formula & space group & system & method & remark & isotropic hyperfine parameter a for zirconium-91 [MHz] \\
\hline
monoclinic ZrO$_2$ & P2$_1$/c, #14 & N–Cl complex ($\mathrm{N_{O}}$–$\mathrm{Cl_{O}}$), charge +3, spin 1/2, on the O site with 3 Zr at a mean 2.09 Å and the O site with 3 Zr at a mean 2.09 Å, about C1 symmetry, nucleus: Zr with 7 O at 2.07 to 2.29 Å, 3.02 Å from the atom with the most spin & DD-PBE0 on HSE06 geometries & the isotropic part is numerically unsure by about 3 MHz; the isotropic part lacks core polarization & -11.3 \\
HfZrO$_4$ & Pc, #7 & substitutional Y impurity at the Hf site, polar orthorhombic phase, Hf and Zr in alternate (001) planes, charge 0, spin 1/2, about C1 symmetry, nucleus: Zr with 7 O at 2.05 to 2.23 Å, 3.16 Å from the atom with the most spin & hybrid DFT (HSE06) & a lower, rearranged state exists; the defect's images may have set the spin's place; the isotropic part is numerically unsure by about 3 MHz; the isotropic part lacks core polarization & 3.50 \\